Calculated properties

compound; space group; theory; remark; ΔEf [eV atom⁻¹]
orthorhombic Co5Cu3; No. 42; LDA; doubtful: it includes the strain energy of another functional's geometry; 0.2
CdIn; Pm-3m; rev-vdW-DF2; -; 0.1
Ni2TlS2; I4/mmm; PET-OMat-S (machine-learned potential); -; -0.3
tetragonal Ga3Ge2; No. 127; r2SCAN; -; 0.3
rhombohedral Zr5C3Si2; No. 166; r2SCAN; -; -0.9
monoclinic FeCoB2; No. 11; PBEsol; -; -0.4
orthorhombic Co2PtSi6; No. 71; LDA; -; -0.6
monoclinic ordered Mg0.25Cd0.5Zn0.25Te; No. 8; vdW-DF-C09; -; -0.4
HfZr2SiO8; P-4m2; PBE; -; -2.9
trigonal Nb7CrN8; No. 164; PBEsol; -; -1.1
trigonal PbSiGe2; No. 156; optB88-vdW; doubtful: it includes the strain energy of another functional's geometry; 0.2
hexagonal TaSnS2Se2; No. 187; PBE+D3(BJ); -; -0.5
monoclinic CdSnO2; No. 11; MACE-MPA-0 (machine-learned potential); doubtful: it includes the strain energy of another functional's geometry; -1.2
orthorhombic ordered In0.5Al0.5P0.5Sb0.5; No. 25; SCAN; doubtful: it includes the strain energy of another functional's geometry; -0.3
rhombohedral Ag3Au3Sn2; No. 166; PBEsol; -; 0.0
hexagonal ordered InGa0.5Al0.5S3; No. 187; PBE+D3; doubtful: it includes the strain energy of another functional's geometry; -0.7